First-principles data

crystal  system  method  remark  result
amorphous multicomponent oxide with In, Ga and Zn cations in a mole ratio of 3:1:1  In atom (bonded to 5 O; 3.84 Å from the defect) at an O vacancy holding one H (charge -1; as H on metal; the missing O was bonded to 2 In and 2 Zn; nearest metals Zn at 1.7 Å, In at 1.9 Å, Zn at 2.2 Å, In at 2.4 Å and Zn at 3.3 Å)  LAK on r2SCAN geometries  such values missed their lab check, which had only other elements; a learned potential made the glass; it may ionize in a larger cell; metals trap two of the electrons, and in HSE06 such forms are almost never as stable as charge +1  C_Q(¹¹⁵In) 179 MHz
amorphous In-Zn mixed oxide with a molar In-to-Zn ratio of 2:1  In atom (bonded to 5 O; to 6 O without the defect; 2.15 Å from the defect) at an O vacancy (charge +2; the missing O was bonded to 2 In and 1 Zn; nearest metals Zn at 1.5 Å, In at 2.1 Å, Zn at 2.7 Å, In at 2.9 Å and Zn at 3.1 Å)  r2SCAN meta-GGA  such values missed their lab check, which had only other elements; a learned potential made the glass  C_Q(¹¹⁵In) -241 MHz; quadrupolar asymmetry parameter ηQ 0.87
amorphous In-Zn mixed oxide with a molar In-to-Zn ratio of 5:1  In atom (bonded to 6 O at 2.10 to 2.25 Å), undefected host, quenched structure no. 4  LAK on r2SCAN geometries  such values missed their lab check, which had only other elements; a learned potential made the glass  C_Q(¹¹⁵In) -138 MHz
amorphous In-Zn mixed oxide with a molar In-to-Zn ratio of 1:2  In atom (bonded to 5 O at 2.09 to 2.22 Å) (the lower in coupling of 2 such), undefected host, quenched structure no. 7  LAK on r2SCAN geometries  such values missed their lab check, which had only other elements; a learned potential made the glass  C_Q(¹¹⁵In) 159 MHz